HISS gives lead substituting for gallium (PbGa) in Zr2GaSb3 (No. 115) (1-in-4 replacement) a N(E) within ~0.4 eV of EF of 0.272 states/eV per atom.
vdW-DF predicts that cadmium substituting for gold (CdAu) in KAuC2 (No. 123) (1-in-8 replacement) (remark: doubtful: it includes the strain energy of another functional's geometry) has a substitutional energy of 1.65 eV.
DFT-PBEsol predicts that a (11-20)-oriented film of MgCu2Se2 (~8 Å thick, indexed on the ordered crystal's axes) has an IP of 4.82 eV.
vdW-DF-cx gives the (100) face of CoPt2 (No. 139) (slab thickness = 5.4 Å) (remark: doubtful: it includes the strain energy of another functional's geometry) a specific surface energy of 2.73 J/m^2.
DFT-PBEsol gives a neutral Se-on-Te antisite in K2Li2SeTe (P4mm) (48-atom cell, from the pure elements) an E_form of -0.47 eV.
vdW-DF2 gives the (110) face of Lu2Ge2O7 (lutetium pyrogermanate) (No. 12) (slab thickness = 16.1 Å) a calculated minimum direct band gap of 3.433 eV.
DFT (r2SCAN) predicts that the (100) face of Cu2Ge3O8 (No. 12) (slab thickness = 4.8 Å) (remark: not the ground state) has an EA of 6.00 eV.
DFT-PBEsol gives zirconium substituting for gold (ZrAu) in A15 Nb3Au (x_Zr = 25%) a N(E) within ~0.4 eV of EF of 1.068 states/eV per atom.
r2SCAN+rVV10 gives Si substituting for Al (5-fold site) in La2Ag2Al3 (C2/m) (1 in 12) a substitutional energy of -0.24 eV.
hybrid DFT (HSE06) predicts that the (010) face of TaRhP (No. 62) (slab thickness = 5.6 Å) has a vacuum work function of 4.60 eV.
DFT-PBEsol predicts that the neutral niobium vacancy (VNb) (4-fold site) in Nb5Ga2Sb (No. 140) (supercell size: 32 atoms, reference: pure elements) has an E_form of 2.82 eV.
DFT (r2SCAN) gives TiVPt6 (P4/mmm) a unit-cell parameter a of 3.912 Å and a cell parameter along the c axis of 7.820 Å.